Computed values

Formula, System, Theory, Remark, ¹¹⁵In NMR quadrupolar coupling parameter C_Q [MHz], Asymmetry parameter of the nuclear quadrupole interaction
amorphous In-Ga-Zn-O (In:Ga:Zn = 4:1:1), "In atom (bonded to 5 O; 3.53 Å from the defect) at interstitial H (charge -1; as a hydroxyl; nearest metals In at 2.6 Å, In at 2.6 Å, Zn at 2.7 Å, In at 2.8 Å and In at 2.8 Å)", DFT-r2SCAN, "such values missed their lab check, which had only other elements; a learned potential made the glass; metals trap two of the electrons, and in HSE06 such forms are almost never as stable as charge +1", 163, 0.55